* thermal ALD of Ni2Si on Ni-terminated δ-Ni2Si(100) (axes b < a < c) from NiCp2, then SiHCl3, then H2, doses: 10 Pa for 2 s then 100 Pa for 10 s then 100 Pa for 10 s, with 5 s purges: a mean-field microkinetic model on optB88-vdW//rev-vdW-DF2 (worse than guessing on published processes) (remark: this model missed its lab check; the model has no sink for the precursor's carbon, so any that stays limits growth; some by-products' volatility is assumed; no growth of Ni2Si, with solid C favoured; that may be false, as this functional puts deposition too far uphill) net Ni growth per cycle (100 °C) 0.00 atoms/nm², net Si growth per cycle (100 °C) 0.00 atoms/nm²
* thermal ALD of NiSi on Ni/Si-terminated NiSi(111) from Ni(CO)4, then SiH2I2, doses: 10 Pa for 2 s then 100 Pa for 10 s, with 5 s purges: a mean-field microkinetic model on rev-vdW-DF2 (worse than guessing on published processes) (remark: this model missed its lab check; growth from the precursor alone may be false; the model has no sink for the precursor's carbon, so any that stays limits growth; some by-products' volatility is assumed; unlimited, CVD-like growth from an endless supply of gas, with solid C favoured; the amount may depend on the film's assumed reach) net Ni growth per cycle (300 °C) 40 atoms/nm², net Si growth per cycle (300 °C) 54 atoms/nm², net Ni growth per cycle (400 °C) 70 atoms/nm², net Si growth per cycle (400 °C) 94 atoms/nm²